DFT results

intermetallic Ru2Al3 (I4/mmm, tetragonal), molybdenum at the aluminum position, the lowest of the inequivalent sites, rich limits set by the pure elements or spontaneous vacancies, ignoring other compounds by DFT-r2SCAN (remark: not checked against measurements) → solution energy (Ru-rich, Mo from bulk Mo) -0.09 eV, solution energy (Al-rich, Mo from bulk Mo) 1.19 eV
gas-phase reaction TiEt(OMe)3 → Ti(OMe)3 + Et by a collision-limit estimate on ωB97M-V//PBE0-D3(BJ) (remark: not checked against measurements) → log10 of an upper bound on the high-pressure rate constant in s⁻¹ (200 °C) -3.3, log10 of an upper bound on the high-pressure rate constant in s⁻¹ (300 °C) 0.8, log10 of an upper bound on the high-pressure rate constant in s⁻¹ (400 °C) 3.7
amorphous InZnO_x (In/Zn = 1/2), O atom (bonded to 2 In and 2 Zn; 3.81 Å from the defect) at interstitial H (charge -1; as H on metal; nearest metals Zn at 1.6 Å, Zn at 1.8 Å, Zn at 2.5 Å, In at 2.9 Å and Zn at 3.3 Å) by DFT-r2SCAN (remark: not checked against measurements; a learned potential made the glass; usually not the lowest form at this charge; without the cell's charged background, about 0.2 eV higher per unit of positive charge; with the core hole its sign may differ) → initial-state O 1s binding-energy shift (relative to its element's mean in the defect-free film) 0.01 eV, initial-state O 1s binding-energy shift (relative to the same atom without the defect) 0.07 eV
isolated In adatom on F-covered Si(111) (F bound 1:1 to the top-layer Si atoms) by rev-vdW-DF2 (remark: the same calculation in r2SCAN+rVV10 missed its lab check on barriers; an idealized termination) → hopping diffusion barrier in the easiest direction 0.096 eV
otherwise Cl-covered Si(001)-2×1 with rebonded SB steps, reaction H* + H* → H2(g) (recombinative desorption) at two neighbouring rebonded atoms at a step's foot (Si-H and Ge-H), 4.73 nm² cell by RPBE//r2SCAN+rVV10 (remark: not checked against measurements) → reaction energy (to the separated products) 1.73 eV, reaction energy (to the adsorbed products, before desorption) 1.74 eV, desorption energy of the gaseous product -0.01 eV
interstitial H near the amorphous SiO2/β-Ga2O3(010) interface, 3.4 Å into the amorphous SiO2 from interface 1, bonded to 1 O at charge +1, bonded to 1 Si at charge -1, Fermi level at the VBM of β-Ga2O3, against H2 molecules by HISS (remark: one site in one model; its depth differs with its charge; not checked against measurements) → formation energy (charge +1) -4.32 eV, formation energy (charge -1) 5.72 eV
interstitial Ge atom in porous organosilicate glass (SiCOH) with two methyls per three Si atoms, charge +1, Fermi level at mid-gap, mean over cells' lowest sites by HSE06 on r2SCAN geometries (remark: not checked against measurements; the glass is a bond-switching model) → solution energy (against a free Ge atom) -0.82 eV
H-modified Mo(110) (10.7 H nm⁻² added to the bare surface), recoil ejection of MoH from the surface, kick along the outward normal to the group MoH as a whole with ligands that it shared with its neighbours, which has 10 Mo-Mo, 2 Mo-H and 2 H-Mo bonds to the surface and whose Mo lies 1.06 Å below the highest atom, 0.84 nm² cell at 0 K by RPBE on r2SCAN geometries (remark: the same calculation in r2SCAN missed its lab check on differences between elements' cohesive energies) → frozen-atom removal energy (to take neutral MoH far away with every atom frozen) 7.96 eV